Calculated properties

DFT (r2SCAN) gives a (110) slab of koechlinite (Bi2MoO6) (terminated by O over BiO2) a surface energy of 0.51 J/m². DFT (r2SCAN) gives the SrMgAsF(101) surface (space group P4/nmm) (terminated by Sr over MgF) a surface energy of 0.74 J/m². DFT (r2SCAN) gives a (010) slab of Ti-Sn compound Ti2Sn3 (space group Cmce) (terminated by Sn over Ti, Sn, Ti, Sn and Sn) a surface energy of 1.15 J/m². r²SCAN+U gives the α-ferric oxide(0001) surface (space group R-3c) (terminated by Fe over 3 O) a surface energy of 1.40 J/m². Experiment gives Fe2O3 (R-3c) a mean surface energy of 1.35 J/m² (300 K). r²SCAN+rVV10 predicts that the Cs2PdI2Br4(100) surface (space group I4/mmm) (terminated by 2 Br over Cs2PdI2) has a surface energy of 0.23 J/m². DFT (r2SCAN) gives a (130) slab of calcium platinum oxide CaPtO3 (space group Cmcm) (terminated by CaO over 2 O) a surface energy of 1.45 J/m². DFT (r2SCAN) gives the (011) surface of Sr2VO4Cl (space group Pbcm) (ending in O over Cl) a surface energy of 0.62 J/m². r²SCAN+rVV10 predicts that a (100) slab of barium oxide Ba2O (space group P4/nmm) (terminated by Ba2O over Ba2O) has a surface energy of 0.36 J/m². DFT (r2SCAN) gives the Al2Ge2O7(001) surface (space group P21/c) (terminated by a half-occupied layer of O over O) a surface energy of 0.91 J/m². DFT (r2SCAN) predicts that the Li2Ag4P6O18·2H2O(101) surface (space group P-1) (terminated by H over a half-occupied layer of O, Li, AgH, O and O) has a surface energy of 0.34 J/m². DFT (r2SCAN) gives a (100) slab of nantokite (copper(I) chloride) (terminated by a half-occupied layer of Cu over Cl) a surface energy of 0.11 J/m². r²SCAN+rVV10 predicts that the PdSiSe3(100) surface (space group C2/m) (terminated by Se over Se and Pd) has a surface energy of 0.17 J/m². DFT (r2SCAN) predicts that a (10-11) slab of Y-Ru-Ir compound Y2Ru3Ir (space group P63/mmc) (terminated by a half-occupied layer of Ir over YRu) has a surface energy of 2.09 J/m². r²SCAN+rVV10 predicts that the (10-10) surface of EuAuSb (space group P63/mmc) (ending in half a plane of Eu over AuSb) has a surface energy of 1.11 J/m². DFT (r2SCAN) gives a (110) slab of titanium vanadium nitride TiVN2 (space group P4/mmm) (terminated by TiVN2 over TiVN2) a surface energy of 1.52 J/m². DFT (r2SCAN) predicts that a (011) slab of Ca-Pd-Ag compound Ca2Pd2Ag (space group Immm) (terminated by a half-occupied layer of Ag over Pd) has a surface energy of 0.97 J/m². DFT (r2SCAN) predicts that a (011) slab of calcium molybdenum nitride Ca5MoN5 (space group Pbcm) (terminated by N over CaN, Ca, Ca (out of Ca2N) and CaMo) has a surface energy of 1.05 J/m². r²SCAN+rVV10 gives the (10-14) surface of PbSb2Te4 (space group R-3m) (ending in half a plane of Pb over Te) a surface energy of 0.39 J/m². r²SCAN+rVV10 gives a (100) slab of strontium indium phosphide Sr3InP3 (space group Pnma) (terminated by P over Sr) a surface energy of 0.61 J/m². DFT (r2SCAN) predicts that a (012) slab of Ti-W compound Ti3W (space group P21/m) (terminated by Ti3W over Ti3W) has a surface energy of 2.16 J/m². DFT (r2SCAN) gives a (100) slab of Tb-Ni-Sn compound Tb2Ni2Sn (space group P4/mbm) (terminated by Tb over Ni) a surface energy of 1.39 J/m². DFT (r2SCAN) gives the (100) surface of rock-salt YP (space group Fm-3m) (ending in YP over YP) a surface energy of 0.81 J/m². r²SCAN+rVV10 gives the LaBiOSe2(001) surface (space group P4/nmm) (terminated by Se over Bi) a surface energy of 0.28 J/m². r²SCAN+rVV10 gives a (100) slab of TiSe3 (titanium triselenide) (space group P21/m) (terminated by Se over Ti) a surface energy of 0.31 J/m². DFT (r2SCAN) gives the S-phase MgCuAl2(001) surface (terminated by a half-occupied layer of MgCu over Al) a surface energy of 1.42 J/m². DFT (r2SCAN) predicts that the (001) surface of TbZn3 (space group Pnma) (ending in Tb over Zn) has a surface energy of 1.27 J/m². DFT (r2SCAN) gives a (10-10) slab of Ca-Zn-Sn compound CaZnSn (space group P63/mmc) (terminated by a half-occupied layer of Ca over ZnSn) a surface energy of 1.01 J/m². DFT (r2SCAN) predicts that the MnP-type molybdenum monoarsenide(001) surface (terminated by As over Mo) has a surface energy of 1.91 J/m². DFT (r2SCAN) gives a (01-12) slab of barium calcium iridium oxide Ba3CaIr2O9 (space group P-3m1) (terminated by a half-occupied layer of O over BaIr) a surface energy of 0.98 J/m². DFT (r2SCAN) gives the (001) surface of Pt5GaP (space group P4/mmm) (ending in half a plane of P over 2 Pt) a surface energy of 1.41 J/m². DFT (r2SCAN) predicts that a (101) slab of barium neodymium cobalt sulfide BaNd2CoS5 (space group I4/mcm) (terminated by a half-occupied layer of S over Nd) has a surface energy of 0.80 J/m². DFT (r2SCAN) gives the K2SrP4O12(100) surface (space group I-4) (terminated by O over a half-occupied layer of O, P, 3 O, P and O) a surface energy of 0.53 J/m².